Simulation summary

Within PBE0-D3(BJ)/SMD//B3LYP-D4, aqueous-phase Si–O bond scission in the SiO2 cluster model SiF3-OSiH3 by HF in the presence of H3PO4 (3 more waters included explicitly, 1 mol dm⁻³ etchant with its components already associated, proceeds associatively) (remark: this method missed its lab check) is found to have a Gibbs energy ΔG of the fourth TS (silicon–oxygen bond cleavage and hydrogen transfer) relative to the separate reactants at 25 °C of 35.4 kJ mol⁻¹ and a free energy of the product complex with respect to the isolated reactants at 25 °C of 17.3 kJ mol⁻¹.
Within PBE0-D3(BJ)/SMD//B3LYP-D4, the aqueous cleavage of the Si-O bond of SiF3-OSi(NH2)3 (a cluster model of silicon oxynitride) by HF2⁻ (3 further explicit waters, etchant at 1 mol/L, associative path) (remark: this method missed its lab check) is found to have a relative Gibbs energy of TS4 (Si-O bond breaking, 25 °C, separated reactants set to zero) of -12.6 kJ mol⁻¹, a free energy of the adduct INT4 relative to the isolated reactants at 25 °C of -36.7 kJ mol⁻¹, a Gibbs energy of the fifth transition state relative to the separated reactants (Si-F forms, 25 °C) of -15.0 kJ/mol, a G(fifth intermediate, adduct) − G(separated reactants) at 25 °C of -59.2 kJ mol⁻¹, a Gibbs energy of the sixth transition state relative to the separated reactants (4 H transfers, 25 °C) of -15.0 kJ/mol and a ΔG(INT6) vs. separated reactants (adduct, 25 °C) of -30.2 kJ mol⁻¹.
F⁻ attack on a SiF3-GeH3 cluster representing SiGe with Si–Ge bond rupture in aqueous medium (1 M etchant, 3 more waters treated explicitly, associative channel) was studied in ωB97M-V/C-PCM//B3LYP-D4 (remark: this method missed its lab check), where its free energy of TS4 (2 hydrogen transfers) relative to the isolated reactants at 25 °C equals -4.7 kJ mol⁻¹ and its free energy of the product complex with respect to the isolated reactants at 25 °C equals -127.6 kJ mol⁻¹.
aqueous Si–N hydrolysis of the Si(OH)2F-NHSiH3 cluster model of SiN_x with water as the attacking species (extra explicit H2O: 3, medium: pure water, mechanism: associative) was studied in PBE0-D3(BJ)/SMD//B3LYP-D4 (remark: this method missed its lab check), where its relative Gibbs energy of TS4 (Si-N bond breaking, 25 °C, separated reactants set to zero) equals 14.6 kJ mol⁻¹ and its free energy of the product complex with respect to the isolated reactants at 25 °C equals -24.6 kJ mol⁻¹.
Within ωB97M-V/SMD//B3LYP-D4, the aqueous cleavage of the Si-N bond of SiF3-N(SiH3)2 (a cluster model of silicon nitride) by F⁻ with NH4⁺ (3 further explicit waters, etchant at 1 mol/L, its parts already together, associative path) (remark: this method missed its lab check) is found to have a free energy of TS4 (2 hydrogen transfers) relative to the isolated reactants at 25 °C of -5.2 kJ mol⁻¹, a free energy of the adduct INT4 relative to the isolated reactants at 25 °C of -37.3 kJ mol⁻¹, a relative Gibbs energy of transition state 5 (Si–N scission, 25 °C, separated reactants = 0) of -32.4 kJ mol⁻¹ and a free energy of the product complex with respect to the isolated reactants at 25 °C of -51.1 kJ mol⁻¹.
the aqueous cleavage of the Si-N bond of Si(NH2)3-NHSi(CH3)3 (a cluster model of SiCN) by HF (3 further explicit waters, etchant at 1 mol/L, associative path) was studied in PBE0-D3(BJ)/SMD//B3LYP-D4 (remark: this method missed its lab check), where its relative Gibbs energy of TS4 (Si-N bond breaking, 25 °C, separated reactants set to zero) equals -14.5 kJ mol⁻¹ and its free energy of the product complex with respect to the isolated reactants at 25 °C equals -75.9 kJ mol⁻¹.
Within PBE0-D3(BJ)/SMD//B3LYP-D4, the aqueous cleavage of the Si-O bond of Si(OH)3-OGe(OH)3 (a cluster model of SiGe's oxide) by water (helped by H3PO4) (1 M etchant, 3 more waters treated explicitly, associative channel) (remark: this method missed its lab check) is found to have a relative Gibbs energy of TS4 (Si-O bond breaking, 25 °C, separated reactants set to zero) of 75.5 kJ mol⁻¹ and a free energy of the product complex with respect to the isolated reactants at 25 °C of 9.3 kJ mol⁻¹.
the aqueous cleavage of the Ge-O bond of GeF3-OSiH3 (a cluster model of SiGe's oxide) by F⁻ (3 further explicit waters, etchant at 1 mol/L, associative path) was studied in r²SCAN-D4/SMD//B3LYP-D4 (remark: this method missed its lab check), where its relative Gibbs energy of TS4 (Ge-O bond breaking, 25 °C, separated reactants set to zero) equals -52.1 kJ mol⁻¹ and its free energy of the product complex with respect to the isolated reactants at 25 °C equals -78.9 kJ mol⁻¹.
rupture of the In–As bond of In(OH)2(H2O)-AsH2 (a molecular model of InAs) on attack by acetic acid in water (3 extra explicit H2O, [etchant] = 1 M, incoming ligand coordinates to the metal first) was studied in ωB97M-V/C-PCM//B3LYP-D4 (remark: this method missed its lab check; the vibrations don't confirm a saddle; includes the metal's uptake of water; the metal may hold too few waters), where its relative Gibbs energy of TS4 (In-As bond breaking, 25 °C, separated reactants set to zero) equals 14.6 kJ mol⁻¹.
Within LC-ωPBE-D3(BJ)/SMD//B3LYP-D4, Si–Ge bond cleavage by aqueous HF2⁻ in Si(OSiH3)(GeH3)2-GeH3 (a cluster model of SiGe beneath its native oxide) (1 M etchant, 3 more waters treated explicitly, associative channel) (remark: this method missed its lab check) is found to have a free energy of TS4 (2 hydrogen transfers) relative to the isolated reactants at 25 °C of 77.7 kJ mol⁻¹ and a free energy of the product complex with respect to the isolated reactants at 25 °C of -59.6 kJ mol⁻¹.
Within LC-ωPBE-D3(BJ)/SMD//B3LYP-D4, Si–Si scission by aqueous NH4⁺/HF2⁻ in Si(SiH3)F2-SiH3 (Si cluster model) (3 more waters included explicitly, 1 mol dm⁻³ etchant with its components already associated, proceeds associatively) (remark: this method missed its lab check; in ωB97M-V/SMD it lies below a neighboring minimum, so is no barrier from that side) is found to have a free energy of TS4 (2 hydrogen transfers) relative to the isolated reactants at 25 °C of 49.7 kJ mol⁻¹.
the aqueous Si-N bond-breaking etch reaction between two HF molecules and the SiF3-NHSiH3 cluster model of SiN_x (3 more waters included explicitly, 1 mol dm⁻³ etchant with its components already associated, proceeds associatively) was studied in LC-ωPBE-D3(BJ)/SMD//B3LYP-D4 (remark: this method missed its lab check; no saddle was found, so a constrained structure stands in for it), where its relative Gibbs energy of TS4 (Si-N bond breaking, 25 °C, separated reactants set to zero) equals -18.3 kJ mol⁻¹.